Ni$_3$O$_4$ (space group Cmmm) was studied in DFT-r2SCAN, where its Wulff shape elongation equals 1.14, its Wulff shape flatness equals 1.111, its average surface energy of the equilibrium crystal shape equals 1.32 J/m^2 and its energy of formation for a particle 5 nanometres in size equals -1.006 eV/atom.
Within r²SCAN+rVV10, Tl2SiSe3 (space group P-1) is found to have a Wulff shape elongation of 1.3, a Wulff shape flatness of 1.59, a percentage of total facet area from the dominant form in the equilibrium morphology of 25 %, an average surface energy of the equilibrium crystal shape of 0.24 J/m^2, an energy of formation for a particle 5 nanometres in size of -0.486 eV/atom and a Wulff shape sphericity Ψ of 0.823.
BiLa$_4$S$_3$ (space group I4/mmm) was studied in r²SCAN+rVV10, where its Wulff shape elongation equals 1.16, its Wulff shape flatness equals 1, its percentage of total facet area from the dominant form in the equilibrium morphology equals 70 %, its average surface energy of the equilibrium crystal shape equals 0.62 J/m^2, its energy of formation for a particle 5 nanometres in size equals -1.895 eV/atom and its relative area of the {001} form in the equilibrium morphology equals 30 %.
B$_4$Co$_4$LuZr (space group P4/mmm) was studied in DFT-r2SCAN, where its Wulff shape elongation equals 1, its Wulff shape flatness equals 1.31, its percentage of total facet area from the dominant form in the equilibrium morphology equals 31 %, its average surface energy of the equilibrium crystal shape equals 2.64 J/m^2, its energy of formation for a particle 5 nanometres in size equals -0.346 eV/atom and its Wulff shape sphericity Ψ equals 0.95.
GeMn$_2$Ni$_2$Si (space group Pmc2$_1$) was studied in DFT-r2SCAN, where its Wulff shape elongation equals 1.044, its Wulff shape flatness equals 1.04, its percentage of total facet area from the dominant form in the equilibrium morphology equals 29 %, its average surface energy of the equilibrium crystal shape equals 1.64 J/m^2, its energy of formation for a particle 5 nanometres in size equals -0.261 eV/atom and its Wulff shape sphericity Ψ equals 0.96.
SmTe$_2$Tl (space group R-3m) was studied in r²SCAN+rVV10, where its Wulff shape elongation equals 1, its Wulff shape flatness equals 1.49, its percentage of total facet area from the dominant form in the equilibrium morphology equals 55 %, its average surface energy of the equilibrium crystal shape equals 0.41 J/m^2, its energy of formation for a particle 5 nanometres in size equals -1.127 eV/atom and its Wulff shape sphericity Ψ equals 0.862.
Within r²SCAN+rVV10, In$_5$Te$_6$ (space group C2/m) is found to have a Wulff shape elongation of 1, a Wulff shape flatness of 1.073, a percentage of total facet area from the dominant form in the equilibrium morphology of 33 %, an average surface energy of the equilibrium crystal shape of 0.39 J/m^2, an energy of formation for a particle 5 nanometres in size of -0.309 eV/atom and a Wulff shape sphericity Ψ of 0.93.
Within DFT-r2SCAN, Fe$_3$GaSi$_2$ (space group P6/mmm) is found to have a Wulff shape elongation of 1.15, a Wulff shape flatness of 1, a percentage of total facet area from the dominant form in the equilibrium morphology of 40 %, an average surface energy of the equilibrium crystal shape of 1.957 J/m^2, an energy of formation for a particle 5 nanometres in size of -0.001 eV/atom and a Wulff shape sphericity Ψ of 0.95.
Within r²SCAN+rVV10, eta6-Cu5Sn4 (space group C2) is found to have a Wulff shape elongation of 1.05, a Wulff shape flatness of 1, a percentage of total facet area from the dominant form in the equilibrium morphology of 20 %, an average surface energy of the equilibrium crystal shape of 1.043 J/m^2, an energy of formation for a particle 5 nanometres in size of 0.141 eV/atom and a Wulff shape sphericity Ψ of 0.96.
Within DFT-r2SCAN, anti-K2NiF4-type Bi$_2$Ca$_4$O is found to have a Wulff shape elongation of 1, a Wulff shape flatness of 1.64, a percentage of total facet area from the dominant form in the equilibrium morphology of 42 %, an average surface energy of the equilibrium crystal shape of 0.62 J/m^2, an energy of formation for a particle 5 nanometres in size of -1.592 eV/atom and a Wulff shape sphericity Ψ of 0.87.
InTe$_4$Y$_5$ (space group I4/m) was studied in r²SCAN+rVV10, where its Wulff shape elongation equals 1.03, its Wulff shape flatness equals 1, its average surface energy of the equilibrium crystal shape equals 0.68 J/m^2, its energy of formation for a particle 5 nanometres in size equals -1.232 eV/atom and its Wulff shape sphericity Ψ equals 0.84.
Within r²SCAN+rVV10, RbRu$_2$S$_2$ (space group I4/mmm) is found to have a Wulff shape elongation of 1, a Wulff shape flatness of 1.78, a percentage of total facet area from the dominant form in the equilibrium morphology of 36 %, an average surface energy of the equilibrium crystal shape of 0.80 J/m^2, an energy of formation for a particle 5 nanometres in size of -0.548 eV/atom and a Wulff shape sphericity Ψ of 0.89.
Within DFT-r2SCAN, B$_6$Co$_{21}$Sn$_2$ (space group Fm-3m) (remark: with most of the surface rearranged) is found to have a Wulff shape elongation of 1, a Wulff shape flatness of 1, a percentage of total facet area from the dominant form in the equilibrium morphology of 51 %, an average surface energy of the equilibrium crystal shape of 2.15 J/m^2, an energy of formation for a particle 5 nanometres in size of 0.091 eV/atom and a Wulff shape sphericity Ψ of 0.95.
Within DFT-r2SCAN, BiZr$_3$ (space group I-4) is found to have a Wulff shape elongation of 1, a Wulff shape flatness of 1.02, a percentage of total facet area from the dominant form in the equilibrium morphology of 31 %, an average surface energy of the equilibrium crystal shape of 1.327 J/m^2, an energy of formation for a particle 5 nanometres in size of -0.073 eV/atom and a Wulff shape sphericity Ψ of 0.96.
Cu$_3$S$_3$TeV (space group R3m) was studied in DFT-r2SCAN, where its Wulff shape elongation equals 1 and its Wulff shape flatness equals 1.063.
Bi$_2$CoHf$_4$ (space group I4/mcm) was studied in DFT-r2SCAN, where its Wulff shape elongation equals 1.79, its Wulff shape flatness equals 1, its percentage of total facet area from the dominant form in the equilibrium morphology equals 64 %, its average surface energy of the equilibrium crystal shape equals 1.03 J/m^2, its energy of formation for a particle 5 nanometres in size equals -0.123 eV/atom and its Wulff shape sphericity Ψ equals 0.86.
Within DFT-r2SCAN, Cu$_5$Ge$_2$ (space group Cmcm) is found to have a Wulff shape elongation of 1.11, a Wulff shape flatness of 1.071, an average surface energy of the equilibrium crystal shape of 1.06 J/m^2, an energy of formation for a particle 5 nanometres in size of 0.184 eV/atom and a Wulff shape sphericity Ψ of 0.95.
AuNa$_2$Sb$_2$ (space group C2/m) was studied in r²SCAN+rVV10, where its Wulff shape elongation equals 1.16, its Wulff shape flatness equals 1.127, its percentage of total facet area from the dominant form in the equilibrium morphology equals 14 %, its average surface energy of the equilibrium crystal shape equals 0.50 J/m^2, its energy of formation for a particle 5 nanometres in size equals -0.295 eV/atom and its Wulff shape sphericity Ψ equals 0.95.
AlLa$_3$Ni$_3$ (space group Cmcm) was studied in r²SCAN+rVV10, where its Wulff shape elongation equals 1.12, its Wulff shape flatness equals 1.029, its percentage of total facet area from the dominant form in the equilibrium morphology equals 22 %, its average surface energy of the equilibrium crystal shape equals 1.16 J/m^2, its energy of formation for a particle 5 nanometres in size equals -0.165 eV/atom and its Wulff shape sphericity Ψ equals 0.96.
Within DFT-r2SCAN, Ba$_5$O$_{10}$Ru$_2$ (space group P6$_3$/mmc) is found to have a Wulff shape elongation of 1.15, a Wulff shape flatness of 1, a percentage of total facet area from the dominant form in the equilibrium morphology of 74 %, an average surface energy of the equilibrium crystal shape of 0.68 J/m^2, an energy of formation for a particle 5 nanometres in size of -2.257 eV/atom and a Wulff shape sphericity Ψ of 0.91.
Within DFT-r2SCAN, AlCo$_6$Mn$_5$ (space group Cmmm) is found to have a Wulff shape elongation of 1.03, a Wulff shape flatness of 1, an average surface energy of the equilibrium crystal shape of 2.384 J/m^2, an energy of formation for a particle 5 nanometres in size of 0.015 eV/atom and a Wulff shape sphericity Ψ of 0.96.
Within DFT-r2SCAN, ScZrOs2 (space group Fm-3m) (remark: with most of the surface rearranged) is found to have a Wulff shape elongation of 1, a Wulff shape flatness of 1, an average surface energy of the equilibrium crystal shape of 2.506 J/m^2, an energy of formation for a particle 5 nanometres in size of -0.223 eV/atom and a Wulff shape sphericity Ψ of 0.97.
Within DFT-r2SCAN, La10Si8O3 (space group P6/mmm) is found to have a Wulff shape elongation of 1.21, a Wulff shape flatness of 1, a percentage of total facet area from the dominant form in the equilibrium morphology of 48 %, an average surface energy of the equilibrium crystal shape of 0.98 J/m^2, an energy of formation for a particle 5 nanometres in size of -1.306 eV/atom and a Wulff shape sphericity Ψ of 0.95.
Within r²SCAN+rVV10, Sc5Te4 (space group I4/m) is found to have a Wulff shape elongation of 1.71, a Wulff shape flatness of 1, a percentage of total facet area from the dominant form in the equilibrium morphology of 58 %, an average surface energy of the equilibrium crystal shape of 0.621 J/m^2, an energy of formation for a particle 5 nanometres in size of -1.014 eV/atom and a Wulff shape sphericity Ψ of 0.87.